DFT results

SrRuIrO6 in P312, at 600 K
functional: r2SCAN meta-GGA
cubic anharmonic force as a percentage of the harmonic force at classical thermal displacements: 25
percentage of the inverse lifetime of heat-carrying phonons due to four-phonon collisions: 10
Wigner coherence term as a percentage of total κL: 11